DFT results

Q: What does LDA give for In4Al2P3As3 (Cm)?
A: The reciprocal of the direction-averaged inverse hole effective mass is 0.141 mₑ.

Q: What does PBEsol give for Y2Sc2GaN5 (#160) (-3% equibiaxial strain in (0001), other strain components zero) (remark: doubtful: the gap is so narrow that the bands may be inverted)?
A: The reciprocal of the direction-averaged inverse hole effective mass is 0.735 mₑ.

Q: What does PBE+D3 give for Ga2Al2Sb3As (#6) (remark: doubtful: the gap is so narrow that the bands may be inverted)?
A: The reciprocal of the direction-averaged inverse hole effective mass is 0.070 mₑ.

Q: What does PBE+D4 give for K2CaC2O6 (R-3m)?
A: The reciprocal of the direction-averaged inverse hole effective mass is 2.289 mₑ.

Task: estimate the LDA result for BiOBr (#129) (cell parameters taken from BiOCl) (remark: doubtful).
Answer: reciprocal of the direction-averaged inverse hole effective mass 0.900 mₑ

Task: estimate the PBEsol result for TiSiO4 (#65) (under 5 GPa).
Answer: reciprocal of the direction-averaged inverse hole effective mass 1.701 mₑ

Q: What does AM05 give for LaYNb2O8 (#82) (remark: doubtful)?
A: The reciprocal of the direction-averaged inverse hole effective mass is 1.937 mₑ.

Task: estimate the r²SCAN result for Ba3Ti2SnO9 (#65) (under 2.5 GPa) (remark: doubtful).
Answer: reciprocal of the direction-averaged inverse hole effective mass 1.227 mₑ

Task: estimate the r²SCAN result for 8H-SiC.
Answer: reciprocal of the direction-averaged inverse hole effective mass 0.594 mₑ
In experiments on SiC (phase not stated), the hole mass is 1 m_e (mean value).

Task: estimate the MS2 result for InGa4AlN6 (#156) (uniaxially strained by -3% along [0001]).
Answer: reciprocal of the direction-averaged inverse hole effective mass 0.648 mₑ

Q: What does PBEsol give for high quartz (SiO2) (-3.6% (11-20) biaxial strain) (remark: doubtful)?
A: The reciprocal of the direction-averaged inverse hole effective mass is 2.491 mₑ.

Q: What does r²SCAN give for Bi2TiFeO6 (#38)?
A: The reciprocal of the direction-averaged inverse hole effective mass is 2.349 mₑ and the largest atomic spin magnetic moment is 3.588 Bohr magnetons.

Q: What does PBEsol give for B3 AlSb (uniaxially strained by -0.5% along [111])?
A: The reciprocal of the direction-averaged inverse hole effective mass is 0.175 mₑ, the ΔE vs. the undeformed cell is 0.221 meV/atom and the uniaxial stress σ (positive in tension) is -0.450 GPa.
In experiments on unstrained AlSb (zincblende, F-43m), the hole mass is 0.4 m_e (300 K).

Task: estimate the PBEsol result for Al2O3 (#148) (-4.5% equibiaxial strain in (0001), other strain components zero) (remark: doubtful).
Answer: reciprocal of the direction-averaged inverse hole effective mass 1.260 mₑ

Task: estimate the TPSS result for InGaAl4N6 (#8) (remark: doubtful).
Answer: reciprocal of the direction-averaged inverse hole effective mass 1.272 mₑ

Q: What does AM05 give for a nanosheet of ordered WS1.5Se0.5?
A: The reciprocal of the direction-averaged inverse hole effective mass is 0.431 mₑ.

Task: estimate the PBEsol result for YScIn2N4 (#8).
Answer: reciprocal of the direction-averaged inverse hole effective mass 0.559 mₑ

Task: estimate the r²SCAN result for ordered CdS0.6Se0.4 (#8) (+1.5% (001) biaxial strain).
Answer: reciprocal of the direction-averaged inverse hole effective mass 0.302 mₑ

Task: estimate the LDA result for LuTaO4 (#115) (remark: doubtful).
Answer: reciprocal of the direction-averaged inverse hole effective mass 1.280 mₑ

Q: What does GFN1-xTB (tight binding) give for willemite-II Si3N4 (#220) (remark: doubtful)?
A: The reciprocal of the direction-averaged inverse hole effective mass is 2.413 mₑ.

Task: estimate the PBEsol result for ordered Sn0.25Si0.75O2 (#65).
Answer: reciprocal of the direction-averaged inverse hole effective mass 1.341 mₑ

Task: estimate the MS2 result for β-Sn3N4 (P63/m) (remark: doubtful).
Answer: reciprocal of the direction-averaged inverse hole effective mass 2.373 mₑ

Q: What does r²SCAN give for NaCuO (#139)?
A: The reciprocal of the direction-averaged inverse hole effective mass is 3.514 mₑ.

Q: What does RPBE+D3 give for Bi5AsSe3Te3 (#156) (remark: doubtful: the gap is so narrow that the bands may be inverted)?
A: The reciprocal of the direction-averaged inverse hole effective mass is 0.293 mₑ.